First-principles data

With PBEsol+DMFT, we obtain for Cu3Au-type MnNi₃ a largest persistent d-electron local moment in the paramagnet of 3.442 Bohr magnetons and a largest equal-time local magnetic moment of any d shell of 3.622 Bohr magnetons.
With OFR2, we obtain for LaRu₂AlInB in P4mm, #99 an average volume per atom of 17.5 Å^3/atom.
Calculations on the CaRhZn (010) surface in Pnma, #62 (4.4 Å film) with r2SCAN+SOC yield a work function φ of 3.18 eV.
Calculations on the CdHg₃Se₂Te₂ (112̄0) surface in R3m, #160 (8.9 Å film) with LDA (remark: doubtful: it includes the strain energy of another functional's geometry) yield an E_surf of 0.27 J/m^2.